{"compound": "MgTa2O6", "space_group": "C2/m", "method": "AM05", "remark": "doubtful", "electron effective mass m* [m_e]": 1.52}
{"compound": "Ti2CuPtGa2", "space_group": "P-6m2", "method": "SevenNet-l3i5 (machine-learned potential)", "elastic stiffness c44 [GPa]": 28.99, "Poisson's ratio (Voigt–Reuss–Hill average)": 0.404, "longitudinal sound speed in the polycrystalline material [km/s]": 4.466, "transverse wave speed cT in a polycrystalline solid [km/s]": 1.793, "elastic Debye temperature θD [K]": 243.9}
{"compound": "Li2GaAlO4", "space_group": "I-4", "method": "PET-MAD-S 1.6 (machine-learned potential)", "average volume per atom [Å³/atom]": 10.4}
{"compound": "AlB2P2As", "space_group": "I-4m2", "system": "under biaxial strain of -1% in the (001) plane", "method": "AM05", "average volume per atom [Å³/atom]": 14.8}